Calculated properties

We ran DFT (LDA) on Ca-Nb co-doped m-HfO₂ (P21/c), 3.12 cat% Ca and 6.25 cat% Nb (fully relaxed Hf₂₉Nb₂CaO₆₄ supercell, one special quasi-random structure) and found that its mean static relative permittivity at constant strain is 18.3, its lowest eigenvalue of the clamped static dielectric tensor is 14.7, its intermediate principal value of the clamped static dielectric tensor is 19.1 and its largest principal static relative permittivity ε^S is 21.1.
We ran DFT (r2SCAN) on the tetragonal (P42/nmc) phase of HfO₂ doped with Dy on 12.5% of cation sites, with 3.12% of the O sites vacant for charge compensation (fully relaxed Hf₂₈Dy₄O₆₂ supercell, one special quasi-random structure) (remark: the same calculation in r2SCAN+rVV10 missed its lab check; the tetragonal cell is distorted, and is tetragonal only on average; the cell is held, and may deform if free) and found that its mean static relative permittivity at constant strain is 37.4, its lowest eigenvalue of the clamped static dielectric tensor is 29.0, its intermediate principal value of the clamped static dielectric tensor is 33.5 and its largest principal static relative permittivity ε^S is 49.6.
When tetragonal P42/nmc ZrO₂ with Si substituting 6.25% of the cations (in-plane lattice fixed to the polar phase's (001) plane at -3% biaxial strain, most stable orientation of this phase, one Zr₃₀Si₂O₆₄ special quasirandom structure) is calculated with DFT-PBEsol (remark: the same calculation in r2SCAN+rVV10 missed its lab check; the tetragonal cell is distorted, and is tetragonal only on average), the mean static relative permittivity at constant strain is 30.0, the out-of-plane static dielectric constant at fixed strain, with the fourfold axis along the film normal is 21.1, the lowest eigenvalue of the clamped static dielectric tensor is 20.4, the intermediate principal value of the clamped static dielectric tensor is 31.2 and the largest principal static relative permittivity ε^S is 38.3.
We ran hybrid DFT (HSE06) on tetragonal (P42/nmc) Hf0.25Zr0.75O2 (stress-free, one quasi-random Zr24Hf8O64 cell) (remark: the same calculation in r2SCAN+rVV10 missed its lab check) and found that its mean static relative permittivity at constant strain is 56.9, its lowest eigenvalue of the clamped static dielectric tensor is 18.0, its intermediate principal value of the clamped static dielectric tensor is 76.3 and its largest principal static relative permittivity ε^S is 76.4.
We ran DFT (LDA) on tetragonal (P42/nmc) ZrO2 with Sn on 18.8% of the cation sites (stress-free, one quasi-random Zr26Sn6O64 cell) (remark: the same calculation in r2SCAN+rVV10 missed its lab check) and found that its mean static relative permittivity at constant strain is 50.8, its lowest eigenvalue of the clamped static dielectric tensor is 24.0, its intermediate principal value of the clamped static dielectric tensor is 56.2 and its largest principal static relative permittivity ε^S is 72.3.
When the tetragonal (P42/nmc) phase of HfO₂ doped with La on 6.25% of cation sites, with 1.56% of the O sites vacant for charge compensation (in-plane lattice fixed to the polar phase's (111) plane at -2% biaxial strain, most stable orientation of this phase, one Hf₃₀La₂O₆₃ special quasirandom structure) is calculated with DFT (r2SCAN) (remark: the same calculation in r2SCAN+rVV10 missed its lab check; the tetragonal cell is distorted, and is tetragonal only on average), the mean static relative permittivity at constant strain is 28.5, the clamped static out-of-plane κ for a fourfold axis about 55° to the film normal is 32.8, the lowest eigenvalue of the clamped static dielectric tensor is 23.4, the intermediate principal value of the clamped static dielectric tensor is 26.8 and the largest principal static relative permittivity ε^S is 35.4.
We ran DFT (LDA) on tetragonal (P42/nmc) ZrO2 with Sr on 3.12% of the cation sites and compensating vacancies on 1.56% of the O sites (clamped to the polar phase's (001) plane at -1% biaxial strain, in its own lowest orientation, one quasi-random Zr31SrO63 cell) (remark: the same calculation in r2SCAN+rVV10 missed its lab check) and found that its mean static relative permittivity at constant strain is 40.1, its strain-clamped static relative permittivity normal to the film, fourfold axis perpendicular to the film normal is 51.0, its lowest eigenvalue of the clamped static dielectric tensor is 21.9, its intermediate principal value of the clamped static dielectric tensor is 45.0 and its largest principal static relative permittivity ε^S is 53.2.
When beryllium-doped Hf₀.₅Zr₀.₅O₂ in the polar Pca2_1 phase, Be on 3.12% of cation sites with compensating V_O on 1.56% of O sites ((001) growth plane, +2% biaxial strain, disorder represented by a single quasi-random Zr₁₆Hf₁₅BeO₆₃ supercell) is calculated with DFT (r2SCAN) (remark: not checked against measurements), the mean static relative permittivity at constant strain is 26.0, the through-thickness static dielectric constant at fixed strain is 27.3, the average high-frequency dielectric constant ε_∞ is 4.76, the ε_aa(0) at fixed strain, a being the long axis is 20.9, the static dielectric constant along b at fixed strain is 29.8 and the static dielectric constant along the polar c axis at fixed strain is 27.3.
When Ruddlesden-Popper Sr4Ti3O10 with 1 Zr for Ti in 2 formula units (stress-free, space group C2/m, the ideal Ruddlesden-Popper cell's axes a ≤ b, single domain at 0 K and fixed strain) is calculated with r2SCAN+rVV10 with PBEsol's Born charges and ε∞ (remark: this method missed its lab check), the average total (electronic + ionic) dielectric constant is 134, the static ε_r (E ∥ a) is 178, the static permittivity ε_b is 178 and the ε_c(0) is 46.3.
We ran DFT (LDA) on tetragonal P42/nmc Hf₀.₅Zr₀.₅O₂ with Sn substituting 6.25% of the cations (in-plane lattice fixed to the polar phase's (001) plane at 0% biaxial strain, most stable orientation of this phase, one Hf₁₅Zr₁₅Sn₂O₆₄ special quasirandom structure) (remark: the same calculation in r2SCAN+rVV10 missed its lab check) and found that its mean static relative permittivity at constant strain is 57.4, its strain-clamped static relative permittivity normal to the film, fourfold axis perpendicular to the film normal is 80.8, its lowest eigenvalue of the clamped static dielectric tensor is 18.8, its intermediate principal value of the clamped static dielectric tensor is 62.1 and its largest principal static relative permittivity ε^S is 91.3.
We ran DFT-PBEsol on rutile TiO₂ with 1 Ti replaced by Bi and 1 interstitial hydrogen in a supercell of 8 formula units (lowest in energy of the configurations sampled, zero-stress P1 structure, undistorted rutile axes a ≤ b, monodomain at 0 K with strain held fixed) (remark: the same calculation in r2SCAN+rVV10 missed its lab check; the cell is polar, so this may be a frozen ferroelectric's response; undoped rutile TiO2 comes out much too soft) and found that its average total (electronic + ionic) dielectric constant is 57.0, its static ε_r (E ∥ a) is 47.5, its static permittivity ε_b is 52.7 and its ε_c(0) is 70.8.
When Ba-substituted m-phase ZrO₂ (P21/c) with a Ba cation fraction of 3.12% and a compensating O-vacancy fraction of 1.56% (in-plane lattice fixed to the polar phase's (001) plane at +3% biaxial strain, most stable orientation of this phase, one Zr₃₁BaO₆₃ special quasirandom structure) is calculated with DFT (r2SCAN) (remark: not checked against measurements), the mean static relative permittivity at constant strain is 21.1, the static relative permittivity perpendicular to the film, strain fixed, long and twofold axes in-plane is 22.7, the average high-frequency dielectric constant ε_∞ is 4.81, the lowest eigenvalue of the clamped static dielectric tensor is 18.1, the intermediate principal value of the clamped static dielectric tensor is 22.4 and the largest principal static relative permittivity ε^S is 23.0.
We ran DFT (r2SCAN) on tetragonal P42/nmc ZrO₂ with Ge substituting 6.25% of the cations (in-plane lattice fixed to the polar phase's (111) plane at +3% biaxial strain, most stable orientation of this phase, one Zr₃₀Ge₂O₆₄ special quasirandom structure) (remark: the same calculation in r2SCAN+rVV10 missed its lab check; the tetragonal cell is distorted, and is tetragonal only on average) and found that its mean static relative permittivity at constant strain is 35.4, its clamped static out-of-plane κ for a fourfold axis about 55° to the film normal is 25.7, its lowest eigenvalue of the clamped static dielectric tensor is 19.7, its intermediate principal value of the clamped static dielectric tensor is 29.2 and its largest principal static relative permittivity ε^S is 57.2.
When the tetragonal (P42/nmc) phase of ZrO₂ doped with Nd on 12.5% of cation sites, with 3.12% of the O sites vacant for charge compensation (fully relaxed Zr₂₈Nd₄O₆₂ supercell, one special quasi-random structure) is calculated with hybrid DFT (HSE06) (remark: the same calculation in r2SCAN+rVV10 missed its lab check), the mean static relative permittivity at constant strain is 38.7, the lowest eigenvalue of the clamped static dielectric tensor is 25.5, the intermediate principal value of the clamped static dielectric tensor is 37.1 and the largest principal static relative permittivity ε^S is 53.6.
We ran DFT (LDA) on tetragonal (P42/nmc) HfO2 with uncompensated vacancies on 1.56% of the O sites (clamped to the polar phase's (001) plane at -2% biaxial strain, in its own lowest orientation, Hf32O63 cell) (remark: the same calculation in r2SCAN+rVV10 missed its lab check; functionals disagree widely) and found that its mean static relative permittivity at constant strain is 56.6, its out-of-plane static dielectric constant at fixed strain, with the fourfold axis along the film normal is 17.9, its lowest eigenvalue of the clamped static dielectric tensor is 17.9, its intermediate principal value of the clamped static dielectric tensor is 63.2 and its largest principal static relative permittivity ε^S is 88.9.
When dual cation-doped m-HfO₂ (P21/c) with Y on 12.5% and Ti on 6.25% of cation sites and charge-compensating vacancies on 3.12% of O sites (fully relaxed Hf₂₆Y₄Ti₂O₆₂ supercell, one special quasi-random structure) is calculated with DFT-PBEsol, the mean static relative permittivity at constant strain is 18.9, the lowest eigenvalue of the clamped static dielectric tensor is 15.5, the intermediate principal value of the clamped static dielectric tensor is 19.6 and the largest principal static relative permittivity ε^S is 21.8.
We ran DFT (LDA) on an anatase TiO₂ supercell of 16 formula units with 1 Ta substituting for Ti and 1 N for O (lowest arrangement found, stress-free, space group Pm, the ideal anatase cell's axes a ≤ b, single domain at 0 K and fixed strain) (remark: the same calculation in r2SCAN+rVV10 missed its lab check) and found that its average total (electronic + ionic) dielectric constant is 44.7, its static ε_r (E ∥ a) is 51.2, its static permittivity ε_b is 55.9 and its ε_c(0) is 26.9.
We ran r2SCAN+rVV10 on Ba-substituted m-phase HfO₂ (P21/c) with a Ba cation fraction of 9.38% and a compensating O-vacancy fraction of 4.69% (fully relaxed Hf₂₉Ba₃O₆₁ supercell, one special quasi-random structure) and found that its mean static relative permittivity at constant strain is 18.3, its lowest eigenvalue of the clamped static dielectric tensor is 15.4, its intermediate principal value of the clamped static dielectric tensor is 19.2 and its largest principal static relative permittivity ε^S is 20.4.
When Sr/W co-doped tetragonal ZrO₂ (P42/nmc) with 3.12% Sr and 3.12% W on the cation sites (fully relaxed Zr₃₀SrWO₆₄ supercell, one special quasi-random structure) is calculated with DFT (r2SCAN) (remark: the same calculation in r2SCAN+rVV10 missed its lab check; functionals disagree widely), the mean static relative permittivity at constant strain is 64.3, the lowest eigenvalue of the clamped static dielectric tensor is 19.9, the intermediate principal value of the clamped static dielectric tensor is 68.7 and the largest principal static relative permittivity ε^S is 104.4.
We ran DFT (LDA) on Si-substituted rutile TiO₂ (1 Si_Ti per 8-f.u. cell) ((101)-oriented film, in-plane lattice fixed to that of SnO₂, space group P1, axes as in undistorted rutile, single-domain state at 0 K, strain held fixed) (remark: the same calculation in r2SCAN+rVV10 missed its lab check; the cell is polar, so this may be a frozen ferroelectric's response; undoped rutile TiO2 comes out much too soft) and found that its average total (electronic + ionic) dielectric constant is 79.2, its total (electronic + ionic) out-of-plane dielectric constant is 55.8, its static ε_r (E ∥ a) is 76.7, its static permittivity ε_b is 72.1 and its ε_c(0) is 88.8.
When the tetragonal (P42/nmc) phase of HfO₂ doped with Eu on 12.5% of cation sites, with 3.12% of the O sites vacant for charge compensation (fully relaxed Hf₂₈Eu₄O₆₂ supercell, one special quasi-random structure) is calculated with hybrid DFT (HSE06) (remark: the same calculation in r2SCAN+rVV10 missed its lab check; the tetragonal cell is distorted, and is tetragonal only on average), the mean static relative permittivity at constant strain is 29.4, the lowest eigenvalue of the clamped static dielectric tensor is 26.4, the intermediate principal value of the clamped static dielectric tensor is 27.4 and the largest principal static relative permittivity ε^S is 34.6.
When In-substituted SrTiO₃ perovskite (2 In replacing Ti, 1 O vacancy, 4-f.u. cell) (clamped single-domain crystal at 0 K, lowest-energy atomic arrangement found, optimized at zero stress, space group Cm, referred to pseudocubic axes a ≤ b ≤ c) is calculated with DFT-PBEsol (remark: the same calculation in r2SCAN+rVV10 missed its lab check; a very soft mode makes the permittivity uncertain along one axis; omits the quantum motion that keeps real SrTiO3 non-polar), the average total (electronic + ionic) dielectric constant is 28.1, the static ε_r (E ∥ a) is 40.0, the static permittivity ε_b is 28.3 and the ε_c(0) is 16.1.
When titanium-doped Hf₀.₅Zr₀.₅O₂ in the polar Pca2_1 phase, Ti on 6.25% of cation sites ((001) growth plane, +1% biaxial strain, disorder represented by a single quasi-random Hf₁₅Zr₁₅Ti₂O₆₄ supercell) is calculated with r2SCAN+rVV10 (remark: not checked against measurements), the mean static relative permittivity at constant strain is 26.4, the through-thickness static dielectric constant at fixed strain is 27.9, the average high-frequency dielectric constant ε_∞ is 5.00, the ε_aa(0) at fixed strain, a being the long axis is 22.1, the static dielectric constant along b at fixed strain is 29.2 and the static dielectric constant along the polar c axis at fixed strain is 27.9.
When Ruddlesden-Popper Ca3Hf2O7 ((001) film at 0% biaxial strain, space group Cmc21, the ideal Ruddlesden-Popper cell's axes a ≤ b, single domain at 0 K and fixed strain) is calculated with DFT (LDA) (remark: not checked against measurements), the average total (electronic + ionic) dielectric constant is 22.0, the total (electronic + ionic) out-of-plane dielectric constant is 20.6, the static ε_r (E ∥ a) is 22.7, the static permittivity ε_b is 22.7 and the ε_c(0) is 20.6.